Simulation summary

According to MACE-MPA-0 (machine-learned potential), the (110) surface of ZrMnAuIn (P4mm) (7.4 Å film) has a surface energy of 0.95 J/m². According to MACE-MPA-0 (machine-learned potential), a monoclinic Co<sub>3</sub>Se<sub>4</sub>(001) slab (15.8 Å thick film) has a surface energy of 0.88 J/m². According to DFT-PBE, a trigonal Te(10-11) slab (19.2 Å thick film) (remark: doubtful: it includes the strain energy of another functional's geometry) has a surface energy of 0.25 J/m². According to DFT-PBEsol, the (11-20) surface of ScAlN2 (R-3m) (7.6 Å film) has a surface energy of 2.94 J/m². According to DFT-PBE, an orthorhombic NaBF<sub>4</sub>(001) slab (6.9 Å thick film) (remark: doubtful: it includes the strain energy of another functional's geometry) has a surface energy of 0.09 J/m². According to DFT-PBEsol, a baddeleyite-type NbNO(010) slab (5.0 Å thick film) has a surface energy of 2.88 J/m². At the PET-OMat-S (machine-learned potential) level, an In<sub>2</sub>B(001) slab (Pnnm, no. 58) (9.5 Å thick film) shows a surface energy of 0.64 J/m². At the DFT (LDA) level, a ScInN<sub>2</sub>(001) slab (I4<sub>1</sub>/amd, no. 141) (9.1 Å thick film) shows a surface energy of 1.23 J/m². According to PET-OMAD-S (machine-learned potential), an In<sub>3</sub>GaN<sub>4</sub>(11-20) slab (R3m, no. 160) (3.4 Å thick film) has a surface energy of 1.18 J/m². According to revPBE, a L12 LaPb<sub>3</sub>(111) slab (Pm-3m, no. 221) (5.7 Å thick film) has a surface energy of 0.48 J/m². At the DFT-PBEsol level, a TiNb<sub>2</sub>MoN<sub>4</sub>(11-20) slab (P-6m2, no. 187) (4.4 Å thick film) (remark: doubtful: it includes the strain energy of another functional's geometry) shows a surface energy of 2.82 J/m². At the MACE-MPA-0 (machine-learned potential) level, a RuNbO<sub>4</sub>(100) slab (Cmmm, no. 65) (9.7 Å thick film) shows a surface energy of 0.93 J/m². At the revPBE level, an InGaP<sub>2</sub>(11-20) slab (P3m1, no. 156) (8.1 Å thick film) (remark: doubtful: it includes the strain energy of another functional's geometry) shows a surface energy of 0.43 J/m². According to PET-OMat-S (machine-learned potential), a Zn<sub>2</sub>SSe(11-20) slab (R3m, no. 160) (5.8 Å thick film) has a surface energy of 0.37 J/m². According to DFT-PBEsol, a w-AlN(10-10) slab (10.8 Å thick film) has a surface energy of 2.33 J/m². According to MACE-MPA-0 (machine-learned potential), a HfTa<sub>2</sub>O<sub>6</sub>(11-20) slab (P-3m1, no. 164) (5.4 Å thick film) has a surface energy of 1.26 J/m².